Computed values

[r2SCAN meta-GGA] orthorhombic AgCNS (Pnnm), -3% biaxial strain in the (001) plane, other dimensions held: calculated min. direct gap = 2.739 eV
[vdW-DF-cx] Ti4ZnC2Sb (P-6m2): density of states N(E) averaged over approximately E_F ± 0.2 eV = 0.534 states/eV per atom